Calculated properties

According to harmonic transition-state theory on optB88-vdW//rev-vdW-DF2, the reaction NH3* → NH2* + H* on Ru(0001) precovered with 1.3 PhEt per nm² (1.59 nm² cell, PhEt: ethylbenzene) (remark: the same calculation in rev-vdW-DF2 missed its lab check on clean surfaces' barriers) has a log10 of the forward rate constant in s⁻¹ (200 °C) of 0.7, a log10 of the forward rate constant in s⁻¹ (300 °C) of 2.8, a log10 of the forward rate constant in s⁻¹ (400 °C) of 4.4, a log10 of the backward rate constant in s⁻¹ (300 °C, per site at unit coverages) of 1.3 and a log10 of the reaction probability per collision from the gas (300 °C, if the layer doesn't block it) of -4.9. According to harmonic transition-state theory on rev-vdW-DF2, decomposition of adsorbed MoO(C$_{2}$H$_{5}$)Cl$_{2}$ to adsorbed MoOCl$_{2}$ and adsorbed C$_{2}$H$_{5}$ on the Mo(110) surface (remark: this method missed its lab check on barriers; the saddle is mainly another motion than the bond's breaking; further bonds break past the saddle) has a log10 of the forward rate constant in s⁻¹ (200 °C) of 9.1, a log10 of the forward rate constant in s⁻¹ (300 °C) of 9.7, a log10 of the forward rate constant in s⁻¹ (400 °C) of 10.0 and a log10 of the backward rate constant in s⁻¹ (300 °C, per site at unit coverages) of 7.4.